Calculated properties

When B at the Ga position (B<sub>Ga</sub>) in rhombohedral ZnInGaO<sub>4</sub> (zinc indium gallium oxide) (R3m, #160) (chemically ordered cell, 1E20 defects/cc, each of charge +2, B relaxes away from the substitutional site, carrier scattering of phonons omitted, direction-averaged) is calculated with PBEsol (partly with r2SCAN force constants) + T-matrix and Boltzmann transport (remark: the same calculation in r2SCAN missed its lab check on dopants that give free carriers; the defect's scattering is probably a little low; the real, disordered material conducts heat much less well), the lattice thermal conductivity at 300 K with defect scattering from force-constant changes only is 15.5 W/m-K.
We ran transition-state theory on r2SCAN+rVV10 on MoO2Cl2 adsorbed on a full inhibitor layer of butylphosphonic acid (bound by BuPO3H2 → PC4H10O3* + ½ H2; 5.4 per nm²) on W (110), bare (1.48 nm² periodic slab model) (remark: not checked against measurements; the adsorbed precursor is ionized, so this holds only at about one per cell; with estimated vibrations) and found that its E<sub>a</sub>(molecular desorption, 400 °C) in the Arrhenius rate law is 0.95 eV, its log10 of the prefactor of molecular desorption in s⁻¹ at 400 °C is 16.4, its 250 °C rate constant for desorption as the intact molecule, as log10(k/s⁻¹) is 7.2, its 400 °C rate constant for desorption as the intact molecule, as log10(k/s⁻¹) is 9.3 and its 550 °C rate constant for desorption as the intact molecule, as log10(k/s⁻¹) is 10.6.
When an isolated neutral Cl–W atom pair (lowest-lying state found, measured from the free-atom dissociation limit) is calculated with scalar-relativistic LDA (remark: not checked against measurements; lacks spin-orbit coupling, which matters here), the pair potential V(r) at r = 1 Å is 127.5 eV, the pair potential V(r) at r = 1.1 Å is 80.66 eV, the pair potential V(r) at r = 1.2 Å is 50.31 eV, the pair potential V(r) at r = 1.3 Å is 30.63 eV, the pair potential V(r) at r = 1.4 Å is 17.88 eV and the pair potential V(r) at r = 1.5 Å is 9.333 eV.
When a Ge–Zn defect pair (Ge<sub>Si</sub>–Zn<sub>Si</sub>) in diamond cubic Si (Fd-3m, #227) (charge 0, spin 1, about Cs symmetry, nucleus: Si with 4 Si at 2.36 to 2.37 Å, 6.68 Å from the atom with the most spin, mean of 2 alike) is calculated with PBEsol on HSE06 geometries (remark: the ground state is unsure; the isotropic part lacks core polarization), the isotropic part of the ²⁹Si hyperfine tensor is -4.74 MHz and the anisotropic ²⁹Si hyperfine constant b (A∥ = a + 2b) is -1.88 MHz.
We ran rev-vdW-DF2 on an adlayer of CHC on Al/Co-terminated CoAl(110) (0.91 nm² cell) (remark: not checked against measurements; at best metastable in rev-vdW-DF2) and found that its mean energy of formation per adsorbate from CH<sub>4</sub>(g) and H<sub>2</sub>(g) at 9.9 per nm² is 3.49 eV.
When C at the O position (C<sub>O</sub>) in zincite (ZnO) (charge state 0, 2 unpaired spins, defect concentration 1e20 cm⁻³) is calculated with HSE06 (partly with r2SCAN force constants) + T-matrix and Boltzmann transport (remark: the same calculation in r2SCAN missed its lab check; leaves out scattering by the defect's spin or reorientation; the change in the bonds probably reaches beyond the atoms calculated; from a small supercell, whose images affect the defect strongly; the longest shear waves are probably too slow), the mean inverse phonon lifetime at 0.5 THz from defect-induced force-constant changes alone is 0.45 ns⁻¹ and the mean inverse phonon lifetime at 1 THz from defect-induced force-constant changes alone is 5.0 ns⁻¹.
We ran r2SCAN on an O atom (bonded to 2 In, 1 Ga and 1 Zn; 2.95 Å from the defect) at an O vacancy (charge +2; the missing O was bonded to 2 In and 1 Zn; nearest metals Zn at 2.2 Å, In at 2.3 Å, In at 2.7 Å, Zn at 3.2 Å and In at 3.3 Å) in amorphous In-Ga-Zn oxide (In:Ga:Zn = 5:1:3) (remark: such values missed their lab check; a learned potential made the glass) and found that its ¹⁷O C_Q is 2.92 MHz and its electric field gradient asymmetry parameter is 0.35.
When the reaction RuO(tmm)* → Ru(tmm)* + O* on Ru(0001) (tmm: trimethylenemethane) is calculated with rev-vdW-DF2 (remark: this method puts whole depositions too far uphill), the reaction energy with each species adsorbed separately is -0.17 eV.